First-principles data

(110)-oriented InZnPtZr surface [F-43m], 9.3 Å thick
functional: DFT-r2SCAN
surface energy: 1.05 J/m²

(100)-oriented GaIn4P4Sb surface [Imm2], 8.4 Å thick
functional: DFT-r2SCAN
surface energy: 0.61 J/m²

(001)-oriented VTi4N4 surface [I4/m], 8.4 Å thick
functional: r2SCAN+D3(BJ)
surface energy: 2.15 J/m²

(11-20)-oriented GaIn4Te3Se2 surface [R-3m], 8.4 Å thick
functional: SG4
remark: doubtful: it includes the strain energy of another functional's geometry
surface energy: 0.33 J/m²

(10-11)-oriented Al6PtLa2Si4 surface [R-3m], 7.2 Å thick
functional: DFT-r2SCAN
surface energy: 1.21 J/m²

(100)-oriented ZrHfCN surface [I-4m2], 4.6 Å thick
functional: DFT-r2SCAN
surface energy: 1.80 J/m²

(101)-oriented NiRb2Br4Cl2 surface [I4/mmm], 5.8 Å thick
functional: DFT-r2SCAN
surface energy: 0.10 J/m²

(11-20)-oriented Al2NbZr3C2 surface [P3m1], 8.1 Å thick
functional: DFT-r2SCAN
surface energy: 2.15 J/m²

W2Mo [Cmcm], (001) surface, 8.9 Å film
functional: DFT-r2SCAN
surface energy: 3.37 J/m²

YHf4Ru5 [P4/mmm], (110) surface, 6.9 Å film
functional: DFT-r2SCAN
surface energy: 2.42 J/m²

(11-20)-oriented SrSbAsO6 surface [P312], 10.2 Å thick
functional: PBEsol+D3(BJ)
remark: doubtful: it includes the strain energy of another functional's geometry
surface energy: 1.35 J/m²

(101)-oriented C16 CuAl2 surface, 3.8 Å thick
functional: EAM (force field)
surface energy: 1.30 J/m²

(100)-oriented iridium monoboride surface [Pnma], 11.5 Å thick
functional: DFT-PBEsol
surface energy: 1.30 J/m²

(10-10)-oriented Al4PtSi surface [R-3m], 3.7 Å thick
functional: DFT-r2SCAN
surface energy: 1.39 J/m²

TiVMo2N4 [P3m1], (11-20) surface, 7.0 Å film
functional: DFT-HSE06
remark: doubtful: it includes the strain energy of another functional's geometry
surface energy: 2.50 J/m²

(11-20)-oriented beta-ditantalum nitride surface, 10.5 Å thick
functional: DFT-HSE06
remark: doubtful: it includes the strain energy of another functional's geometry
surface energy: 3.55 J/m²

(100)-oriented Mo2TaB2 surface [P4/mbm], 12.1 Å thick
functional: PET-OMat-S (machine-learned potential)
surface energy: 2.77 J/m²

(100)-oriented GaAu2La2 surface [P4/mbm], 7.9 Å thick
functional: r2SCAN+SOC
remark: doubtful: it includes the strain energy of another functional's geometry
surface energy: 0.97 J/m²

(010)-oriented CoZrGe surface [Pnma], 5.8 Å thick
functional: DFT-r2SCAN
surface energy: 2.20 J/m²

(110)-oriented MgBa5 surface [P4/mmm], 12.3 Å thick
functional: AM05
remark: doubtful: it includes the strain energy of another functional's geometry
surface energy: 0.52 J/m²

(100)-oriented VTiAs surface [P4/nmm], 7.1 Å thick
functional: DFT-HSE06
remark: doubtful: it includes the strain energy of another functional's geometry
surface energy: 2.15 J/m²

Sr2ZnGeN [P21/m], (010) surface, 5.6 Å film
functional: optB88-vdW
remark: doubtful: it includes the strain energy of another functional's geometry
surface energy: 0.99 J/m²

(100)-oriented BeCN2 surface [I-4m2], 8.9 Å thick
functional: DFT-HSE06
surface energy: 0.41 J/m²

(10-10)-oriented Bi2La3Se surface [P-3m1], 7.8 Å thick
functional: DFT-HSE06
remark: doubtful: it includes the strain energy of another functional's geometry
surface energy: 1.20 J/m²

(001)-oriented ZnCa2O3 surface [Immm], 14.5 Å thick
functional: r2SCAN+D3(BJ)-ATM
surface energy: 1.70 J/m²

(100)-oriented VGeSb surface [P4/nmm], 3.6 Å thick
functional: PET-OMat-S (machine-learned potential)
surface energy: 1.05 J/m²

(001)-oriented Al8Rh2Fe surface [Immm], 5.3 Å thick
functional: r2SCAN+rVV10
remark: not the ground state; doubtful: it includes the strain energy of another functional's geometry
surface energy: 2.02 J/m²

(101)-oriented Pd4PtFe5 surface [P4/mmm], 10.6 Å thick
functional: PET-OMat-S (machine-learned potential)
surface energy: 1.87 J/m²

(100)-oriented Zn2BaAsSb surface [P4/nmm], 4.8 Å thick
functional: DFT-PBEsol
surface energy: 0.54 J/m²

(110)-oriented Zn2Pd3Nb surface [P4/mmm], 6.0 Å thick
functional: DFT-HSE06
remark: doubtful: it includes the strain energy of another functional's geometry
surface energy: 1.67 J/m²

(100)-oriented Na2FrSbS4 surface [I-42m], 11.0 Å thick
functional: DFT-HSE06
surface energy: 0.22 J/m²

(001)-oriented SnZnY2 surface [P2_1/m], 7.9 Å thick
functional: DFT-PBEsol
surface energy: 1.32 J/m²